{"formula": "gaseous MoCp(allyl)(CO)", "case": "name: (allyl)(carbonyl)(cyclopentadienyl)molybdenum", "xc": "ωB97M-V//ωB97X-D3(BJ)", "remark": "a ground state's spin is unsure", "electronic energy of the triplet state with respect to the singlet state [eV]": 0.12}
{"formula": "gaseous Pt(MeCp)⁺", "case": "singlet, cation of: (methylcyclopentadienyl)platinum", "xc": "r2SCAN-D4//ωB97X-D3(BJ)", "electronic energy of the triplet state with respect to the singlet state [eV]": 0.26}